Computed values

We ran PBEsol on CaRuO2S (P4/mmm) and found that its N(E) within ~0.2 eV of EF is 0.526 states/eV per atom.
When InB3P4 (R3m) is calculated with GFN1-xTB (tight binding), the average volume per atom is 15.4 Å^3/atom.